When Ni(tmeda)Cl₂* + Al(C₂H₅)₃* → Ni(tmeda)Cl* + Al(C₂H₅)₃Cl* over Al-terminated NiAl(100) (tmeda: tetramethylethylenediamine) is calculated with harmonic transition-state theory on rev-vdW-DF2 (remark: this method missed its lab check on barriers; the barrier may be far too high, as the path may not begin at the reactant's lowest pose), the log10 of the site-normalized forward rate constant in s⁻¹ at unit coverages, 200 °C is 5.2, the log10 of the site-normalized forward rate constant in s⁻¹ at unit coverages, 300 °C is 6.6, the log10 of the site-normalized forward rate constant in s⁻¹ at unit coverages, 400 °C is 7.5 and the log10 of the site-normalized backward rate constant in s⁻¹ at unit coverages, 300 °C is 4.8. When the reaction AlCl2* → AlCl* + Cl* on Al/Ru-terminated RuAl(110) is calculated with harmonic transition-state theory on r2SCAN+rVV10//rev-vdW-DF2 (remark: the same calculation in rev-vdW-DF2 missed its lab check on barriers; the slab's lower magnetic state isn't used), the log10(k_f/s⁻¹) at 200 °C is 11.1, the log10(k_f/s⁻¹) at 300 °C is 11.3, the log10(k_f/s⁻¹) at 400 °C is 11.5 and the log10 of the site-normalized backward rate constant in s⁻¹ at unit coverages, 300 °C is 9.9. We ran harmonic transition-state theory on r2SCAN+rVV10//rev-vdW-DF2 on the reaction Ir(EtCp)(chd)* + O* → Ir(EtCp)* + cyclo[CH(O)CHCH2CH2CHCH]* on Ir(100) (chd: 1,3-cyclohexadiene) (remark: the same calculation in rev-vdW-DF2 missed its lab check on barriers; an adsorbed state has a lower form, perhaps behind a barrier; the path may rise further; only an estimate, as no saddle converged) and found that its log10 of the site-normalized forward rate constant in s⁻¹ at unit coverages, 200 °C is -1.3, its log10 of the site-normalized forward rate constant in s⁻¹ at unit coverages, 300 °C is 1.0 and its log10 of the site-normalized forward rate constant in s⁻¹ at unit coverages, 400 °C is 2.7. We ran harmonic transition-state theory on rev-vdW-DF2 on SiH₃CH₃(a) → CH₃(a) + SiH₃(a), CoSi₂(110), Co/Si termination (remark: this method missed its lab check on barriers; it probably has a faster way to split; only an estimate, as no saddle converged) and found that its log10(k_f/s⁻¹) at 200 °C is 4.2, its log10(k_f/s⁻¹) at 300 °C is 5.4, its log10(k_f/s⁻¹) at 400 °C is 6.1, its log10 of the site-normalized backward rate constant in s⁻¹ at unit coverages, 300 °C is 0.5 and its log10 of the reactive uptake coefficient per gas-surface collision at T = 300 °C is -6.8. When the reaction BH3* → BH2* + H* on Ru(0001) precovered with 23.6 B per nm² (1.02 nm² cell) is calculated with harmonic transition-state theory on RPBE//rev-vdW-DF2 (remark: the surface itself rearranges; the layer rearranges into a lower form than its reference; the layer has a lower arrangement that the search missed; the saddle has no imaginary mode on a rigid slab; counts from the reactant's rearranged layer; the top may be too high, as its layer is in a higher form than the reactant's; the search may have missed a lower arrangement of the layer), the log10(k_f/s⁻¹) at 200 °C is 10.6, the log10(k_f/s⁻¹) at 300 °C is 10.9 and the log10(k_f/s⁻¹) at 400 °C is 11.2. We ran harmonic transition-state theory on r2SCAN+rVV10//rev-vdW-DF2 on the reaction Rh(acac)(CO)2* → Rh(acac)(CO)* + CO* on Rh(211) precovered with 7.9 O per nm² (1.78 nm² cell, acac: acetylacetonate) (remark: the same calculation in rev-vdW-DF2 missed its lab check on clean surfaces' barriers; the surface itself rearranges; the slab's lower magnetic state isn't used; may be too fast, as any rise to the separated fragments isn't counted) and found that its log10(k_f/s⁻¹) at 200 °C is 6.6, its log10(k_f/s⁻¹) at 300 °C is 7.5 and its log10(k_f/s⁻¹) at 400 °C is 8.2. When cleavage of hydrogen from surface-bound CH₃CH(CH₂)CH₃, with CH₃C(CH₂)CH₃ and H both staying adsorbed, on Ni₂Al₃(101̄1) terminated by aluminum is calculated with harmonic transition-state theory on RPBE//rev-vdW-DF2 (remark: the barrier may be too low, as DFT didn't follow the whole path), the log10(k_f/s⁻¹) at 200 °C is 4.1, the log10(k_f/s⁻¹) at 300 °C is 5.7, the log10(k_f/s⁻¹) at 400 °C is 6.8 and the log10 of the site-normalized backward rate constant in s⁻¹ at unit coverages, 300 °C is 5.0. When the reaction Mo((CH3)3CN)2(NH2)* → Mo((CH3)3CN)2* + NH2* on Mo/N-terminated β-Mo2N(001) is calculated with harmonic transition-state theory on r2SCAN+rVV10//rev-vdW-DF2 (remark: the same calculation in rev-vdW-DF2 missed its lab check on barriers; the program warned about an electronic state), the log10(k_f/s⁻¹) at 200 °C is 8.4, the log10(k_f/s⁻¹) at 300 °C is 9.3, the log10(k_f/s⁻¹) at 400 °C is 10.0 and the log10 of the site-normalized backward rate constant in s⁻¹ at unit coverages, 300 °C is 6.9. When the TiSi₂(111) surface reaction SiH₃N(CH₃)₂* → SiH₂N(CH₃)₂* + H* (C54 structure, Si-terminated slab, 13.2 at./nm² of preadsorbed F) (cell cross-section 1.36 nm^2) is calculated with harmonic transition-state theory on optB88-vdW//rev-vdW-DF2 (remark: the same calculation in rev-vdW-DF2 missed its lab check on clean surfaces' barriers; the surface itself rearranges; the layer rearranges into a lower form than its reference; it may split as it lands; the layer has a lower arrangement that the search missed; the barrier may be too high, as the path starts above the reactants' lowest state; counts from the reactant's rearranged layer; the top may be too high, as its layer is in a higher form than the reactant's; the search may have missed a lower arrangement of the layer; may include a further rebuilding of the surface; the layer is metastable; may be too fast, as any rise to the separated fragments isn't counted), the log10(k_f/s⁻¹) at 200 °C is -0.3, the log10(k_f/s⁻¹) at 300 °C is 2.3 and the log10(k_f/s⁻¹) at 400 °C is 4.1. When CH₂CCHCC* dissociating to CH₂CCH* + C2* on Al/Cu-terminated η2 CuAl(001) in the b < c < a axis convention is calculated with harmonic transition-state theory on optB88-vdW//rev-vdW-DF2 (remark: the same calculation in rev-vdW-DF2 missed its lab check on barriers; the surface itself rearranges), the log10(k_f/s⁻¹) at 200 °C is -5.7, the log10(k_f/s⁻¹) at 300 °C is -2.5, the log10(k_f/s⁻¹) at 400 °C is -0.3 and the log10 of the site-normalized backward rate constant in s⁻¹ at unit coverages, 300 °C is 3.5. When the reaction NiCl2* + Si* → NiCl* + SiCl* on Ni/Si-terminated NiSi(111) precovered with 2.6 Si per nm² (cell cross-section 1.16 nm^2) is calculated with harmonic transition-state theory on optB88-vdW//rev-vdW-DF2 (remark: the same calculation in rev-vdW-DF2 missed its lab check on clean surfaces' barriers; it may split as it lands; may be too fast, as any rise to the separated fragments isn't counted), the log10 of the site-normalized forward rate constant in s⁻¹ at unit coverages, 200 °C is 8.2, the log10 of the site-normalized forward rate constant in s⁻¹ at unit coverages, 300 °C is 8.9 and the log10 of the site-normalized forward rate constant in s⁻¹ at unit coverages, 400 °C is 9.5. We ran harmonic transition-state theory on r2SCAN+rVV10//rev-vdW-DF2 on the reaction Mo(acac)3* → Mo(CH3C(O)CC(CH3)O)(acac)2* + H* on Mo(110) precovered with 24.0 B per nm² (1.75 nm² cell, acac: acetylacetonate) (remark: the same calculation in rev-vdW-DF2 missed its lab check on clean surfaces' barriers; the search may have missed a lower arrangement of the layer; may be too fast, as any rise to the separated fragments isn't counted) and found that its log10(k_f/s⁻¹) at 200 °C is 3.9, its log10(k_f/s⁻¹) at 300 °C is 5.5, its log10(k_f/s⁻¹) at 400 °C is 6.7 and its log10 of the reactive uptake coefficient per gas-surface collision at T = 300 °C is -1.4. We ran harmonic transition-state theory on r2SCAN+rVV10//rev-vdW-DF2 on the reaction SiH₂Cl₂* → SiH₂Cl* + Cl* on Si-terminated NiSi₂(111) precovered with 1.7 PF₃ per nm² (cell cross-section 1.15 nm^2) (remark: the same calculation in rev-vdW-DF2 missed its lab check on clean surfaces' barriers; an adsorbed state may be short-lived; only an estimate, as no saddle converged) and found that its log10(k_f/s⁻¹) at 200 °C is 6.1, its log10(k_f/s⁻¹) at 300 °C is 7.2, its log10(k_f/s⁻¹) at 400 °C is 7.9 and its log10 of the site-normalized backward rate constant in s⁻¹ at unit coverages, 300 °C is -2.9. We ran harmonic transition-state theory on rev-vdW-DF2 on the reaction MoO2Cl2* + H* → MoO2Cl* + HCl* on Si-terminated tetragonal MoSi2(112) precovered with 7.3 H per nm² (1.24 nm² cell) (remark: this method missed its lab check on clean surfaces' barriers; the surface itself rearranges; the layer rearranges into a higher form than its reference, and a lower one may exist; an adsorbed state may be short-lived; it may split as it lands; the barrier may be far too high, as the path may not begin at the reactant's lowest pose; may be too fast, as any rise to the separated fragments isn't counted) and found that its log10 of the site-normalized forward rate constant in s⁻¹ at unit coverages, 200 °C is -16.8, its log10 of the site-normalized forward rate constant in s⁻¹ at unit coverages, 300 °C is -11.4 and its log10 of the site-normalized forward rate constant in s⁻¹ at unit coverages, 400 °C is -7.7. When ligand release Al(CH₃CH(CH₂)CH₃)Cl₂* → AlCl₂* + CH₃CH(CH₂)CH₃* on the Al-terminated D023 ZrAl₃(110) slab is calculated with harmonic transition-state theory on RPBE//rev-vdW-DF2, the log10(k_f/s⁻¹) at 200 °C is 7.5, the log10(k_f/s⁻¹) at 300 °C is 8.4, the log10(k_f/s⁻¹) at 400 °C is 9.0, the log10 of the site-normalized backward rate constant in s⁻¹ at unit coverages, 300 °C is 8.5 and the log10 of the reactive uptake coefficient per gas-surface collision at T = 300 °C is -1.9.